DFT results

Calculations on BiFeO6Sc2 (space group Cm) with PBEsol yield an atomic volume of 17.0 Å3/atom.